Computed values

Formula & Symmetry & Method & Remark & Energy of mixing from HoCsSe2 and YCsSe2 in the R-3m structure [meV/atom] \\
\hline
Y$_{2}$HoCs$_{3}$Se$_{6}$ & C2/m, #12 & HSE06 & doubtful: it includes the strain energy of another functional's geometry & 4.165 \\